diamond cubic Si (space group Fd-3m, #227), Er on a lattice site, charge -1, Er relaxed off the site, no free-carrier scattering, 1e20 defects/cm³; HSE06 (partly with r2SCAN force constants) + T-matrix and Boltzmann transport (remark: the same calculation in r2SCAN missed its lab check on dopants that give free carriers; from a small supercell, whose images affect the defect strongly; rough, as an atom is too loosely held to be harmonic); mean phonon scattering rate at 1 THz due solely to defect-induced IFC changes: 0.94 ns⁻¹; mean phonon scattering rate at 1.5 THz due solely to defect-induced IFC changes: 14 ns⁻¹; mean phonon scattering rate at 2 THz due solely to defect-induced IFC changes: 400 ns⁻¹; mean phonon scattering rate at 3 THz due solely to defect-induced IFC changes: 94 ns⁻¹; mean phonon scattering rate at 4 THz due solely to defect-induced IFC changes: 180 ns⁻¹; mean phonon scattering rate at 6 THz due solely to defect-induced IFC changes: 150 ns⁻¹